Calculated properties

Calculations on ordered In0.75Ga0.25Sb [P-43m, cubic] with PBEsol+D3 (remark: doubtful: it includes the strain energy of another functional's geometry) yield an energy of mixing from GaSb and InSb in the F-43m structure of 9.097 meV/atom.

Calculations on CuAu-ordered In0.5Ga0.5Sb with DFT (PBE) yield an energy of mixing from GaSb and InSb in the F-43m structure of 14.32 meV/atom.